Computed values

Zn₃Mo₄S₈Cl₆ in P312 | r2SCAN+rVV10 with independent particles and HSE06's gap, at 589 nm | refractive-index anisotropy Δn at 589 nm (when below the direct energy gap): 0.981 | n at 589 nm (for ħω < direct Eg): 3.14
Cs₂ZnSb₄O₈ in P4̄ | r2SCAN | crystallographic density Dx: 3.62 g/cm³ | cohesive energy (E_coh): 3.87 eV/atom
LiPbCl₃ in Cmcm | PBEsol | volume: 21.8 Å3/atom
lead bismuth oxyiodide (PbBiO₂I) in Cmmm | HSE06 | enthalpy of formation: -1.07 eV/atom
LiTaO₂ in P6₃/mmc | r2SCAN (remark: without LO-TO splitting) | highest Γ-point phonon frequency: 706 1/cm
KNb(BO₃)₂ in R3̄ | r2SCAN (remark: without LO-TO splitting) | highest Γ-point phonon frequency: 1223 1/cm
DyReN₂ in C2/m | r2SCAN | enthalpy of formation: -1.01 eV/atom
aluminium tantalate (AlTaO₄) in P2/c, temperature: 300 | r2SCAN | four-phonon contribution to the total scattering rate of heat-carrying phonons at room temperature (BTE, r2SCAN): 3 % | κ-weighted median phonon MFP (r2SCAN, BTE, 300 K): 48.8 nm